First-principles data

crystal  symmetry  theory  ΔH_f [eV per atom]  expt.
CaTh₂N₂F₄  No. 139  r²SCAN  -3.5  -
CaCdN  No. 129  GGA-PBE  -0.4  -
trirutile ZnSb₂O₆  -  HSE  -1.4  -
Cs₂NaGaF₆  No. 225  r²SCAN  -3.1  -
RhGaAs  No. 216  r²SCAN  -0.4  -
TlIBr  No. 119  r2SCAN+rVV10  -0.5  -
BaCeCl6  R-3  r²SCAN  -2.5  -
Na₃Sc(BO₃)₂  No. 149  r²SCAN  -2.6  -
Sr₃CdZn₅O₉  No. 9  r²SCAN  -2.0  -
LiVPO4  Pnma  r2SCAN+U  -2.5  -
KIO3  P63  r²SCAN  -0.9  KIO3 (P1): formation enthalpy -119.5 kcal/mol (single crystal, 298 K)
LaNiC₂  No. 38  r²SCAN  -0.3  -
Li₈PbO₆  No. 148  r²SCAN  -1.8  -
CaIrO3-type CaTiO₃  -  HSE  -3.2  CaTiO3 (perovskite, Pnma): formation enthalpy -1658.5 kJ/mol, or -3.4379 eV/atom (298 K)
LaBiS₃  No. 62  r²SCAN  -1.5  -
KNa₃S₄  No. 25  r²SCAN  -1.0  -
AgScSe₂  No. 186  r2SCAN+rVV10  -1.2  -
anatase (TiO₂)  -  HSE  -3.2  formation enthalpy -939.7 kJ/mol (anatase, 298 K)
SrAc₂Te₃S₃  No. 59  r2SCAN+rVV10  -1.9  -
Li₂CeCu₂Si₂  No. 166  r2SCAN+rVV10  -0.4  -
SrBON  No. 14  r²SCAN  -2.2  -
KBeBr3  Immm  r2SCAN+rVV10  -1.5  -
BaNiF₆  No. 148  r²SCAN  -2.8  -
Rh3CuSb2  P-3m1  r2SCAN+rVV10  -0.2  -